When Ni₂GeSi (P2₁/m, #11) is calculated with r2SCAN, the volume-normalised absorption cross-section of a small spherical particle in water over 400–700 nm is 14 μm²/μm³ and the volume-normalised absorption cross-section of a small spherical particle in water over 700–1350 nm is 6.4 μm²/μm³.
When TiVGeC (P3̄m1, #164) is calculated with r2SCAN, the volume-normalised absorption cross-section of a small spherical particle in water over 400–700 nm is 13 μm²/μm³ and the volume-normalised absorption cross-section of a small spherical particle in water over 700–1350 nm is 5.6 μm²/μm³.
We ran r²SCAN+rVV10 on Ca₅Y₃Se₈ (R3̄m, #166) and found that its volume-normalised absorption cross-section of a small spherical particle in water over 400–700 nm is 5.1 μm²/μm³ and its volume-normalised absorption cross-section of a small spherical particle in water over 700–1350 nm is 32 μm²/μm³.
We ran r2SCAN on BaAg₁₀Ga₂ (Fmmm, #69) and found that its volume-normalised absorption cross-section of a small spherical particle in water over 400–700 nm is 23 μm²/μm³ and its volume-normalised absorption cross-section of a small spherical particle in water over 700–1350 nm is 2.6 μm²/μm³.
We ran r2SCAN on Ca₂HfIr₄Ge₃ (P4̄m2, #115) and found that its volume-normalised absorption cross-section of a small spherical particle in water over 400–700 nm is 15 μm²/μm³ and its volume-normalised absorption cross-section of a small spherical particle in water over 700–1350 nm is 5.7 μm²/μm³.
When Pd₂HfIn (P4/mmm, #123) is calculated with r2SCAN, the volume-normalised absorption cross-section of a small spherical particle in water over 400–700 nm is 19 μm²/μm³ and the volume-normalised absorption cross-section of a small spherical particle in water over 700–1350 nm is 5.8 μm²/μm³.
When Ca₂Rh₄ZnAs₃ (P4̄m2, #115) is calculated with r2SCAN, the volume-normalised absorption cross-section of a small spherical particle in water over 400–700 nm is 22 μm²/μm³ and the volume-normalised absorption cross-section of a small spherical particle in water over 700–1350 nm is 5.3 μm²/μm³.
We ran r2SCAN on CaNb₃S₆ (P6₃22, #182) and found that its volume-normalised absorption cross-section of a small spherical particle in water over 400–700 nm is 6.4 μm²/μm³ and its volume-normalised absorption cross-section of a small spherical particle in water over 700–1350 nm is 0.55 μm²/μm³.
We ran r2SCAN on Ca₄Ag₃Al (Pmm2, #25) and found that its volume-normalised absorption cross-section of a small spherical particle in water over 400–700 nm is 42 μm²/μm³ and its volume-normalised absorption cross-section of a small spherical particle in water over 700–1350 nm is 5.2 μm²/μm³.
We ran r2SCAN on SrY₃S₄ (Cmmm, #65) and found that its volume-normalised absorption cross-section of a small spherical particle in water over 400–700 nm is 53 μm²/μm³ and its volume-normalised absorption cross-section of a small spherical particle in water over 700–1350 nm is 5.7 μm²/μm³.
We ran r2SCAN on NiAuAs₂ (P3̄m1, #164) and found that its volume-normalised absorption cross-section of a small spherical particle in water over 400–700 nm is 14 μm²/μm³ and its volume-normalised absorption cross-section of a small spherical particle in water over 700–1350 nm is 3.4 μm²/μm³.
We ran r2SCAN on Ni₆GaAl₅ (Cmmm, #65) and found that its volume-normalised absorption cross-section of a small spherical particle in water over 400–700 nm is 19 μm²/μm³ and its volume-normalised absorption cross-section of a small spherical particle in water over 700–1350 nm is 10 μm²/μm³.